DFT results

ZnMg₅S₂Te₄ [P3m1, No. 156] by SOGGA => C13 29.47 GPa, C33 74.96 GPa, C44 9.88 GPa, Poisson's ratio ν_H in the Hill approximation 0.359, longitudinal sound speed in the polycrystalline material 4.082 km s⁻¹, transverse sound velocity v_t of the polycrystalline aggregate 1.915 km s⁻¹
LaGaSbBi [C2221] by PET-MAD-S 1.6 (machine-learned potential) => formation enthalpy -0.75 eV/atom